Calculated properties

crystal & space group & case & method & remark & result \\
\hline
Al$_{6}$Zn$_{6}$ScY$_{2}$ & Fmmm, #69 & - & PBEsol & - & compression modulus 90 GPa \\
BiLu$_{5}$Se$_{4}$ & Immm, #71 & at the lattice parameters of Sc$_{5}$BiSe$_{4}$ & r2SCAN & - & elastic-constant Debye temperature T$_{D}$ 246.1 K \\
AuSc$_{2}$Mg$_{2}$ & I4/mmm, #139 & - & PBEsol & - & average volume per atom 21.2 Å^3/atom \\
ZrTiPt2Pd4 & P4/mmm & - & r2SCAN & - & average DOS within approximately ±0.2 eV of the Fermi level 0.319 states/eV per atom \\
FeLa$_{2}$O$_{4}$ & Fmmm, #69 & - & PBEsol & doubtful: it relaxed to a cell whose proportions differ from the given one's by over 8% & average DOS within approximately ±0.4 eV of the Fermi level 0.338 states/eV per atom; spin polarization near the Fermi level -51.65 %; largest atomic spin magnetic moment 2.474 μB \\
GdSrF$_{5}$ & P4/mmm, #123 & - & PBEsol & - & directional harmonic mean hole mass ⟨1/m$_{h}$*⟩⁻¹ 2.141 m_e; largest atomic spin magnetic moment 6.792 μB \\
C$_{6}$H$_{4}$BClF$_{3}$PO$_{2}$ & C2/c, #15 & - & HSE06+D3 & - & calculated minimum vertical band gap 4.320 eV \\
RbLiHgSe2 & I-4m2 & - & PBEsol & - & compression modulus 25 GPa \\
ordered VSe$_{0.25}$S$_{0.75}$Te & Cm, #8 & - & SevenNet-l3i5 (machine-learned potential) & doubtful: it includes the strain energy of another functional's geometry & enthalpy of formation -0.56 eV/atom \\
Ni$_{2}$Sc$_{7}$Te$_{2}$ & Imm2, #44 & - & SevenNet-l3i5 (machine-learned potential) & without LO-TO splitting & highest Γ-point phonon frequency 236 cm⁻¹ \\
GaPt$_{6}$W & P4/mmm, #123 & - & MS2 & - & average DOS within approximately ±0.2 eV of the Fermi level 0.699 states/eV per atom \\
CuCoNb$_{2}$ & I4/mmm, #139 & -3% strain applied along the [110] axis & r²SCAN+rVV10 & - & average DOS within approximately ±0.2 eV of the Fermi level 0.805 states/eV per atom; strain energy E$_{s}$ 12.33 meV/atom; axial stress under uniaxial loading (tensile positive) -9.485 GPa \\